The reaction MoO2Br* + H2 → MoHOBr(OH)* on AlN(0001) with 0.75 ML NH2 and 0.25 ML NH3 on the surface Al atoms, after the reaction N-H* + MoO2Br2 → N-MoO2Br* + HBr (supercell area of 1.00 nm²) was studied in optB88-vdW//r2SCAN+rVV10 (remark: not checked against measurements; the adsorbed and transition states count from slightly different forms of the surface; the polar slab has an unscreened field; the precursor's own reaction is doubtful; the reference surface relaxed to a lower form), where its activation barrier relative to the adsorbed state equals 1.64 eV.